{"formula": "rhombohedral ZrSi3C4", "sg": "R3m", "xc": "GFN1-xTB (tight binding)", "remark": "doubtful: the cell is unstable against strain in DFT", "elastic constant C11 [GPa]": 319.5, "elastic constant C12 [GPa]": 110.4, "elastic constant C13 [GPa]": 81.86, "elastic constant C33 [GPa]": 312.9, "elastic constant C44 [GPa]": -15.34}
{"formula": "cubic barium titanate", "sg": "Pm-3m", "case": "-1.5% biaxial strain in the (110) plane", "xc": "PBE", "electron effective mass [m_e]": 0.57, "lab value": "BaTiO3 (P4mm): electron mass 6.5 m_e (n-type)"}
{"formula": "Hf3TiSe8", "sg": "Pmm2", "xc": "PBE", "elastic Debye temperature [K]": 130.5}
{"formula": "orthorhombic Co3Fe2Ni intermetallic", "sg": "Pmm2", "xc": "MEAM (force field)", "volume [Å³/atom]": 11.3}
{"formula": "hexagonal tantalum tungsten selenide TaWSe4", "sg": "P-6m2", "case": "+1% uniaxial strain along [11-20]", "xc": "LDA", "density of states within about 0.2 eV of the Fermi level [states/eV per atom]": 0.440}
{"formula": "monoclinic zirconium tetrachloride", "sg": "P2/c", "case": "+2.4% biaxial strain in the (010) plane, other dimensions held", "xc": "PBE+D3(BJ)", "lowest optical phonon at the zone centre (negative if imaginary) [cm⁻¹]": 34.99, "mean electronic relative permittivity": 3.220, "long-wavelength refractive index (mean over directions)": 1.794}
{"formula": "monoclinic cobalt aluminide", "sg": "C2/m", "case": "-1% biaxial strain in the (010) plane", "xc": "PET-OMat-S (machine-learned potential)", "energy relative to the unstrained cell [meV/atom]": 2.008, "mean in-plane stress, positive in tension [GPa]": -2.659}
{"formula": "Mn2Fe3O8", "sg": "Cmce", "xc": "PBE+U", "formation energy [eV/atom]": -1.60}
{"formula": "In3PAs2", "sg": "I-4m2", "case": "+1.5% biaxial strain in the (001) plane", "xc": "PBEsol", "lowest optical phonon at the zone centre (negative if imaginary) [cm⁻¹]": 48.80}
{"formula": "trigonal tin titanium selenide SnTiSe4", "sg": "P-3m1", "xc": "PET-OMat-S (machine-learned potential)", "remark": "doubtful: it includes the strain energy of another functional's geometry", "formation energy [eV/atom]": -0.68}
{"formula": "rhombohedral W4Cr intermetallic", "sg": "R-3m", "case": "-2% biaxial strain in the (11-20) plane", "xc": "PBE", "density of states within about 0.2 eV of the Fermi level [states/eV per atom]": 0.541, "energy relative to the unstrained cell [meV/atom]": 20.98, "mean in-plane stress, positive in tension [GPa]": -11.15}
{"formula": "tetragonal cerium aluminum germanide CeAlGe", "sg": "I4_1md", "case": "-1.5% uniaxial strain along [100]", "xc": "SevenNet-l3i5 (machine-learned potential)", "energy relative to the unstrained cell [meV/atom]": 1.135, "uniaxial stress, positive in tension [GPa]": -1.078}